Within DFT (PBEsol), trigonal AlNO4 (P3121) is found to have a ΔEf of -1.12 eV atom⁻¹. monoclinic Ge5S2Se3 (C2/m) (under 1.5 GPa pressure) was studied in r2SCAN meta-GGA, where its d_max from S to its first coordination shell equals 2.726 Å and its relative volume change equals -2.224 %. hexagonal Co5Ni2SiGe3 (P-6m2) (under 3 GPa pressure) was studied in DFT (PBEsol), where its unit-cell edge length a equals 3.868 Å, its lattice constant c equals 9.700 Å, its density equals 8.693 g/cm³, its mean distance to the closest neighbouring atom equals 2.292 Å, its minimum first-shell distance around Si equals 2.233 Å and its d_max from Si to its first coordination shell equals 2.531 Å. trigonal In3Al3As2Sb4 (P3m1) was studied in DFT-LDA (remark: doubtful: it includes the strain energy of another functional's geometry), where its ΔEf equals -0.19 eV atom⁻¹. orthorhombic RuNbO4 (Cmmm) (under uniaxial strain of +0.8% in the [100] direction) was studied in DFT (PBE), where its DOS within ~0.2 eV of EF equals 0.536 states/eV per atom, its spin polarization near the Fermi level equals -42.77 %, its highest spin magnetic moment among all atomic sites equals 0.635 μB, its strain energy equals 0.762 meV/atom and its uniaxial stress (+ tensile, − compressive) equals 2.835 GPa. Within PBE+U, orthorhombic NaFeAlF6 (Imma) is found to have an average volume per atom of 14.1 Å³/atom. Within PET-OMat-S (machine-learned potential), LaYAl4 (F-43m) is found to have an average volume per atom of 21.5 Å³/atom. Within DFT (PBEsol), cubic CaTiO3 (Pm-3m) (remark: without LO-TO splitting) is found to have a highest phonon wavenumber at q = 0 (without LO–TO splitting) of 589 cm⁻¹. 14H-SiC ((0001) in-plane biaxial strain of +1.6%) was studied in Tersoff (force field), where its strain energy equals 9.470 meV/atom and its ⟨σ∥⟩ (tension positive) equals 9.107 GPa. Within r2SCAN meta-GGA, trigonal Sn3Si (P3m1) is found to have a DOS within ~0.2 eV of EF of 0.048 states/eV per atom. Within DFT (PBEsol), orthorhombic In2AlN3 (Immm) is found to have a bulk elastic modulus of 199 GPa. Within PET-OMAD-S (machine-learned potential), Ge3Si13 (Cm) (-0.8% biaxial strain in the (001) plane) is found to have an average volume per atom of 20.3 Å³/atom.